First-principles data

substitutional Pd at a top-layer Al site of the Al/Ir-terminated IrAl(110) surface was studied in rev-vdW-DF2, where its height of Pd above the clean surface's top atoms equals 0.11 Å, its displacement of Pd from the lattice site equals 0.11 Å, its distance from Pd to the nearest Ir equals 2.71 Å, its distance from Pd to the nearest Al equals 2.90 Å, its Bader charge of Pd equals -0.17 e and its largest displacement of a host atom equals 0.11 Å.